First-principles data

magnesium aluminate spinel [#227], substitutional Ca impurity at the Mg site (CaMg) | r2SCAN with HSE06 band edges + a polaron self-interaction correction | E_ZPL (electron capture, initial charge +1) 6.19 eV | E_rel (e⁻ capture at q = +1) 1.14 eV | mean energy of the phonons coupled to electron capture by a center of charge +1 85 meV | S (Huang–Rhys, lower bound) for e⁻ capture at q = +1 13.5 | classical barrier for nonradiative electron capture in the +1 charge state 5.57 eV | free-to-bound emission linewidth at room temperature (electron capture in charge state +1) 0.76 eV
tetragonal ordered AlSb₀.₅As₀.₅ [#115], substitutional Mo impurity at the Al site (MoAl), ordered alloy | DD-RSH-CAM | E_ZPL (electron capture, initial charge +1) 0.95 eV | E_rel (e⁻ capture at q = +1) 0.25 eV | mean energy of the phonons coupled to electron capture by a center of charge +1 24 meV | S (Huang–Rhys, lower bound) for e⁻ capture at q = +1 10.5 | classical barrier for nonradiative electron capture in the +1 charge state 0.50 eV | luminescence band maximum for radiative capture of an electron by the defect with charge +1 0.70 eV
tetragonal ordered In₀.₅Al₀.₅P [#115], substitutional Ni impurity at the In site (NiIn) | HSE (remark: this method missed its lab check on levels) | E_ZPL (electron capture, initial charge 0) 1.89 eV | E_rel (e⁻ capture at q = 0) 0.22 eV | mean energy of the phonons coupled to electron capture by a center of charge 0 38 meV | S (Huang–Rhys, lower bound) for e⁻ capture at q = 0 5.9 | classical barrier for nonradiative electron capture in the 0 charge state 3.13 eV | luminescence band maximum for radiative capture of an electron by the defect with charge 0 1.67 eV
tetragonal hafnium silicate [#141], substitutional Cu impurity at the Si site (CuSi) | HSE (remark: this method missed its lab check on levels) | E_ZPL (electron capture, initial charge -1) 4.39 eV | E_rel (e⁻ capture at q = -1) 1.09 eV | mean energy of the phonons coupled to electron capture by a center of charge -1 84 meV | S (Huang–Rhys, lower bound) for e⁻ capture at q = -1 12.9 | classical barrier for nonradiative electron capture in the -1 charge state 2.51 eV | luminescence band maximum for radiative capture of an electron by the defect with charge -1 3.30 eV
cubic ordered Mg₀.₂₅Zn₀.₇₅Se [#215], substitutional Sb impurity at the Se site (SbSe), ordered alloy | DD-RSH-CAM (remark: this method missed its lab check on levels) | E_ZPL (electron capture, initial charge 0) 1.70 eV | E_rel (e⁻ capture at q = 0) 0.54 eV | mean energy of the phonons coupled to electron capture by a center of charge 0 27 meV | S (Huang–Rhys, lower bound) for e⁻ capture at q = 0 20.2 | classical barrier for nonradiative electron capture in the 0 charge state 0.63 eV | luminescence band maximum for radiative capture of an electron by the defect with charge 0 1.16 eV
cubic ordered Ga₀.₂₅Al₀.₇₅P [#215], interstitial Si (Siᵢ), ordered alloy | HSE (remark: a lower state may be missing; a charge may not be stable; this method missed its lab check on levels) | ZPL (h⁺ capture at q = +1) 1.24 eV | reorganisation energy λ for hole capture by a centre of charge +1 0.78 eV
cubic zinc telluride [#216], interstitial Fe (Feᵢ) | r2SCAN+rVV10 with HSE06 band edges (remark: a lower state may be missing; the guest may have taken a host atom's site) | ZPL (h⁺ capture at q = 0) 1.56 eV | reorganisation energy λ for hole capture by a centre of charge 0 0.45 eV | 300 K emission peak width (FWHM) for capture of a VBM hole by the 0 charge state 0.36 eV
dysprosium oxide (Dy2O3) [Ia-3, no. 206], Pb-on-Dy substitution, Wyckoff 8a site, 6-fold coordinated by O, mean neighbour distance 2.28 Å | r2SCAN with HSE06 band edges (remark: this method missed its lab check on levels) | E_ZPL (electron capture, initial charge +1) 2.73 eV | E_rel (e⁻ capture at q = +1) 1.24 eV | mean energy of the phonons coupled to electron capture by a center of charge +1 59 meV | S (Huang–Rhys, lower bound) for e⁻ capture at q = +1 21.0 | classical barrier for nonradiative electron capture in the +1 charge state 0.45 eV | free-to-bound emission linewidth at room temperature (electron capture in charge state +1) 0.71 eV
tetragonal ordered Mg₀.₅Zn₀.₅Se [#115], substitutional Mo impurity at the Zn site (MoZn), ordered alloy | HSE | ZPL (h⁺ capture at q = 0) 1.64 eV | reorganisation energy λ for hole capture by a centre of charge 0 0.42 eV | average phonon energy for hole capture in charge state 0 26 meV | lower limit on the Huang–Rhys factor for hole capture by a center of charge 0 15.9 | classical hole capture barrier (q = 0) 0.89 eV | vertical emission energy for radiative hole capture by the 0 state 1.22 eV
YAG garnet, substitutional Cr impurity at the Al site (CrAl), at the 16a Wyckoff position with 6 O nearest neighbours, average distance 1.92 Å | HSE (remark: this method missed its lab check on levels) | E_ZPL (electron capture, initial charge +1) 4.68 eV | E_rel (e⁻ capture at q = +1) 1.06 eV | mean energy of the phonons coupled to electron capture by a center of charge +1 88 meV | S (Huang–Rhys, lower bound) for e⁻ capture at q = +1 12.0 | classical barrier for nonradiative electron capture in the +1 charge state 3.08 eV | luminescence band maximum for radiative capture of an electron by the defect with charge +1 3.61 eV
cubic ordered Ga₀.₇₅Al₀.₂₅P [#215], substitutional Cu impurity at the Al site (CuAl), ordered alloy | HSE (remark: this method missed its lab check on levels) | E_ZPL (electron capture, initial charge -1) 1.28 eV | E_rel (e⁻ capture at q = -1) 0.19 eV | mean energy of the phonons coupled to electron capture by a center of charge -1 29 meV | S (Huang–Rhys, lower bound) for e⁻ capture at q = -1 6.5 | classical barrier for nonradiative electron capture in the -1 charge state 1.53 eV | luminescence band maximum for radiative capture of an electron by the defect with charge -1 1.08 eV
orthorhombic zirconia [#29], substitutional Au impurity at the Zr site (AuZr) | DD-RSH-CAM | E_ZPL (electron capture, initial charge -1) 3.25 eV | E_rel (e⁻ capture at q = -1) 1.45 eV | mean energy of the phonons coupled to electron capture by a center of charge -1 73 meV | S (Huang–Rhys, lower bound) for e⁻ capture at q = -1 19.9 | classical barrier for nonradiative electron capture in the -1 charge state 0.56 eV | luminescence band maximum for radiative capture of an electron by the defect with charge -1 1.80 eV
Mg3CdTe4 [P-43m], W on Mg's site, an ordered alloy | r2SCAN+rVV10 with HSE06 band edges | E_ZPL (electron capture, initial charge +2) 1.69 eV | E_rel (e⁻ capture at q = +2) 0.30 eV | mean energy of the phonons coupled to electron capture by a center of charge +2 20 meV | S (Huang–Rhys, lower bound) for e⁻ capture at q = +2 15.4 | classical barrier for nonradiative electron capture in the +2 charge state 1.58 eV | free-to-bound emission linewidth at room temperature (electron capture in charge state +2) 0.30 eV
rhombohedral PZT 50/50 [#160], substitutional Se impurity at the O site (SeO), Wyckoff 9b, coordination shell 1 × Ti and 1 × Zr, mean distance 2.05 Å | r2SCAN with HSE06 band edges (remark: a lower state may be missing; an unsure finite-size correction) | E_ZPL (electron capture, initial charge +6) 2.37 eV | E_rel (e⁻ capture at q = +6) 0.48 eV | mean energy of the phonons coupled to electron capture by a center of charge +6 50 meV | S (Huang–Rhys, lower bound) for e⁻ capture at q = +6 9.5 | classical barrier for nonradiative electron capture in the +6 charge state 1.86 eV | free-to-bound emission linewidth at room temperature (electron capture in charge state +6) 0.42 eV
cubic ordered ZnSe₀.₂₅S₀.₇₅ [#215], substitutional Ru impurity at the Zn site (RuZn), ordered alloy | r2SCAN with HSE06 band edges | E_ZPL (electron capture, initial charge +1) 1.74 eV | E_rel (e⁻ capture at q = +1) 0.33 eV | mean energy of the phonons coupled to electron capture by a center of charge +1 32 meV | S (Huang–Rhys, lower bound) for e⁻ capture at q = +1 10.5 | classical barrier for nonradiative electron capture in the +1 charge state 1.49 eV | free-to-bound emission linewidth at room temperature (electron capture in charge state +1) 0.33 eV
AlSb [F-43m], Mo on Al's site | r2SCAN+rVV10 with HSE06 band edges | E_ZPL (electron capture, initial charge +1) 0.94 eV
rhombohedral lanthanum aluminate, interstitial N (Nᵢ) | r2SCAN with HSE06 band edges (remark: a lower state may be missing) | E_ZPL (electron capture, initial charge 0) 2.67 eV | E_rel (e⁻ capture at q = 0) 1.15 eV | mean energy of the phonons coupled to electron capture by a center of charge 0 82 meV | S (Huang–Rhys, lower bound) for e⁻ capture at q = 0 14.0 | classical barrier for nonradiative electron capture in the 0 charge state 0.50 eV | free-to-bound emission linewidth at room temperature (electron capture in charge state 0) 0.76 eV
2H-molybdenum ditelluride, interstitial Ta (Taᵢ) | HSE (remark: a lower state may be missing; not converged with the cell's size; this method missed its lab check on levels) | ZPL (h⁺ capture at q = -1) 0.69 eV | reorganisation energy λ for hole capture by a centre of charge -1 0.06 eV | vertical emission energy for radiative hole capture by the -1 state 0.64 eV | 300 K emission peak width (FWHM) for capture of a VBM hole by the -1 charge state 0.13 eV
Al7BN8 [Cm], Pd on B's site, an ordered alloy | r2SCAN with HSE06 band edges | E_ZPL (electron capture, initial charge 0) 2.92 eV | E_rel (e⁻ capture at q = 0) 0.57 eV | mean energy of the phonons coupled to electron capture by a center of charge 0 82 meV | S (Huang–Rhys, lower bound) for e⁻ capture at q = 0 7.0 | classical barrier for nonradiative electron capture in the 0 charge state 2.40 eV | free-to-bound emission linewidth at room temperature (electron capture in charge state 0) 0.53 eV
3R-MoS2 [R3m], Bi on Mo's site | HSE (remark: a charge may not be stable; this method missed its lab check on levels) | ZPL (h⁺ capture at q = -2) 1.08 eV | reorganisation energy λ for hole capture by a centre of charge -2 0.07 eV | vertical emission energy for radiative hole capture by the -2 state 1.01 eV | 300 K emission peak width (FWHM) for capture of a VBM hole by the -2 charge state 0.14 eV
luzonite Ga₀.₇₅Al₀.₂₅As, substitutional Mo impurity at the Ga site (MoGa), ordered alloy | r2SCAN with HSE06 band edges | ZPL (h⁺ capture at q = 0) 0.92 eV | reorganisation energy λ for hole capture by a centre of charge 0 0.06 eV | 300 K emission peak width (FWHM) for capture of a VBM hole by the 0 charge state 0.13 eV
cubic ordered AlSb₀.₇₅As₀.₂₅ [#215], substitutional Ba impurity at the Al site (BaAl), ordered alloy | DD-RSH-CAM (remark: this method missed its lab check on levels) | E_ZPL (electron capture, initial charge 0) 0.88 eV | E_rel (e⁻ capture at q = 0) 0.16 eV | mean energy of the phonons coupled to electron capture by a center of charge 0 21 meV | classical barrier for nonradiative electron capture in the 0 charge state 0.82 eV | luminescence band maximum for radiative capture of an electron by the defect with charge 0 0.72 eV | free-to-bound emission linewidth at room temperature (electron capture in charge state 0) 0.22 eV
rutile magnesium fluoride [#136], substitutional C impurity at the Mg site (CMg) | r2SCAN with HSE06 band edges | E_ZPL (electron capture, initial charge +1) 4.96 eV | E_rel (e⁻ capture at q = +1) 2.92 eV | mean energy of the phonons coupled to electron capture by a center of charge +1 84 meV | classical barrier for nonradiative electron capture in the +1 charge state 0.36 eV | free-to-bound emission linewidth at room temperature (electron capture in charge state +1) 1.21 eV
sinoite (disilicon dinitride oxide), substitutional P impurity at the Si site (PSi) | r2SCAN with HSE06 band edges (remark: an unsure finite-size correction; this method missed its lab check on levels) | ZPL (h⁺ capture at q = -3) 5.43 eV | reorganisation energy λ for hole capture by a centre of charge -3 1.26 eV | average phonon energy for hole capture in charge state -3 69 meV | lower limit on the Huang–Rhys factor for hole capture by a center of charge -3 18.2 | classical hole capture barrier (q = -3) 3.45 eV | 300 K emission peak width (FWHM) for capture of a VBM hole by the -3 charge state 0.74 eV